With r2SCAN, we obtain for osmium disilicide (OsSi2) (space group Cmce) a magnetic moment of 0.0 μ_B/atom.